DFT results

indium arsenide in F-43m, cubic, Al solute atom at an In lattice site, coherent TB on (111),, rotational twin, charge state 0; HSE06 on r2SCAN geometries (remark: not checked against measurements); E_seg at the site nearest the fault plane, negative for binding: 0.013 eV; segregation energy at the lowest-energy site near the fault (negative = bound): -0.005 eV
clean alpha-Al2O3 (0001), band of the C-H stretch of CH3 bonded to N (the highest in wavenumber of 3 such; one mode per cell) at the reacting site after the step SiMe3(NMe2) → SiMe3* + NMe2*, 1.4 nm² supercell; GGA-PBEsol (remark: such values missed their lab check in r2SCAN+rVV10; the product may have lower forms); wave number (harmonic): 2988 cm⁻¹
bare (-111) surface of monoclinic HfO2, Cl atom (bonded to Zr) of intact adsorbed ZrCl4, surface coverage 0.76 nm⁻²; PBEsol ΔSCF on r2SCAN+rVV10 geometries (remark: its lab check passed, but had no case like this; partly dissociated, with a bond stretched by over 18%); Cl 2p3/2 core-electron binding energy (CEBE) from the adsorbate-free substrate's vacuum level on a scale anchored to one measured line: 203.82 eV
a-Si3N4 surface at coverages of 4.3 nm⁻² for NH2 and 4.3 nm⁻² for NH, etch step (*N)2(*NH)Si(NH2) + HF(g) + HF(g) → (*N)(*NH)SiF(NH2) + *NH + HF(g) (HF breaking the Si-N back bond (to *N), with a second HF as the proton's relay), at the silicon atom originally bound to nitrogen at 1.71, 1.71, 1.81 and 1.85 Å, with the 1.81 Å bond being cleaved, 1.16 nm² slab model; transition-state theory on r2SCAN+rVV10 (remark: this method missed its lab check on barriers; a higher saddle may lie on the way; a lower adsorbed state, with the proton already passed, may exist; a proton is already shared or passed in the adsorbed state; its edge-sharing tetrahedra may be unusually reactive; one patch of a glass that a learned potential made; one site of one small amorphous model; the surface is metastable, as it has a lower form); log10 of the forward rate constant (s⁻¹) at 25 °C, starting from the adsorbed reactant: -13.5; log10 of the forward rate constant (s⁻¹) at 250 °C, starting from the adsorbed reactant: -2.3; log10 of the forward rate constant (s⁻¹) at 600 °C, starting from the adsorbed reactant: 3.6
(Ca, V)-codoped w-AlN with Ca on 4.17% and V on 2.08% of cation sites, zero external stress, single Al45Ca2VN48 SQS cell, concerted ferroelectric switching via layered hexagonal geometry; GGA-PBEsol (remark: the same calculation in r2SCAN+rVV10 missed its lab check; real films switch at far lower fields); E_c,int from the path's maximum slope, forward direction: 24.6 MV/cm; intrinsic coercive field from the maximum slope of the switching path, backward: 24.7 MV/cm
amorphous MoO3 with an OH density of 4.1 nm⁻², as a model of native Mo oxide, reaction O-[C3H9Si]* + MoO2Cl2 → O-MoOCl2(O[C3H9Si])* at a full inhibitor layer of (dimethylamino)trimethylsilane (bound by SiMe3(NMe2) + H* → SiC3H9* + C2H7N; 2.7 per nm²), 1.46 nm² supercell, gas pressure 10 Pa; transition-state theory on rev-vdW-DF2//r2SCAN+rVV10 (remark: not checked against measurements; from a constrained structure, not a true saddle; one patch of a glass that a learned potential made; the product can fall back, so it assumes a further step that takes 1 s; with estimated vibrations); base-10 logarithm of the per-site net rate in s⁻¹ at 250 °C, assuming no competing reactions: -13.2; base-10 logarithm of the per-site net rate in s⁻¹ at 400 °C, assuming no competing reactions: -13.4; base-10 logarithm of the per-site net rate in s⁻¹ at 550 °C, assuming no competing reactions: -13.6
gas-phase dissociation PH(NHMe)2 → PH(NHMe) + NHMe; ωB97M-V//ωB97X-D3(BJ) (remark: not checked against measurements); bond dissociation energy D_0: 3.16 eV
indium gallium zinc oxide in R3m, rhombohedral, Ag_In defect; HSE06; lowest stable charge state: -2 e